DFT results

According to PBEsol+DMFT, Ni2PtFe6Mn (P4mm, tetragonal) has a maximum dynamically screened moment of a d shell in the paramagnetic state of 3.316 Bohr magnetons and a max. instantaneous d moment of 3.545 Bohr magnetons.

At the PBEsol+DMFT level, a Co atom occupying a Fe lattice site (CoFe) in Al4FeMn3 (P4/mmm, tetragonal) (1 out of 4) shows a maximum dynamically screened moment of a d shell in the paramagnetic state of 2.176 Bohr magnetons and a max. instantaneous d moment of 2.700 Bohr magnetons.